DFT results

MgCu4Sn (F-43m, cubic), neutral Mg on the Sn site (Mg_Sn), supercell of 24 atoms; WC; density of states within about 0.4 eV of the Fermi energy 0.330 states/eV per atom
β-Ge3N4 (P63/m), neutral N vacancy (site 2 of 2), 28-atom cell, Ge-rich; AM05 (remark: doubtful: it includes the strain energy of another functional's geometry); defect formation energy 2.24 eV
Nb (niobium metal), (001)-oriented slab, approx. thickness 12 Å, Ti instead of the outermost Nb; r2SCAN+rVV10; electron work function 3.41 eV
AlAs (aluminium arsenide) (I-4m2, tetragonal), neutral Cu interstitial (Cu_i), biaxially strained by +1.5% in the (001) plane, supercell of 32 atoms, arsenic-rich; PET-OMat-S (machine-learned potential); defect formation energy 1.40 eV
Sb4Se2STe3 (P1, triclinic); PET-OMAD-S+D3(BJ) (machine-learned potential); energy of mixing ΔE_mix (reference states: Sb4S3Te3 and Sb4Se3Te3, both in space group P1) 1.186 meV atom⁻¹
shandite-type Ni3Sn2S2 (R-3m); LDA (remark: doubtful: it includes the strain energy of another functional's geometry); enthalpy of formation -0.51 eV per atom
Fe2Co3Ni3 (P-4m2); EAM (force field); G_VRH 60.31 GPa; Hill-averaged Young's modulus 160.7 GPa; elastic modulus C11 193.2 GPa; elastic modulus C12 143.6 GPa; elastic modulus C13 143.1 GPa; elastic modulus C33 193.0 GPa
WMo3S8 (P-6m2, hexagonal); PBE+D3(BJ); enthalpy of formation -1.01 eV per atom
scheelite-type lead(II) tungstate(001) surface, 6.0-Å-thick slab; GGA-PBEsol; electron affinity (EA) 3.77 eV
1T-palladium ditelluride(11-20) surface, 4.0-Å-thick slab; GGA-PBEsol; density of states within about 0.2 eV of the Fermi energy 0.554 states/eV per atom
InGa3TeSe3 (P3m1), neutral Ga vacancy (next to 1 Ga and 3 Se), under -0.75% of biaxial strain in the (0001) plane (on the ordered crystal's own axes), 32-atom cell, from the pure elements; PET-OMat-S+D3(BJ) (machine-learned potential); defect formation energy 1.40 eV
karrooite (MgTi2O5) (Cmcm), (001) surface, 15.0 Å film; r²SCAN; nearest-neighbor distance averaged over all atoms 1.860 Å; extent of the slab's atomic coordinates along the surface normal 13.95 Å; shortest interatomic contact 1.682 Å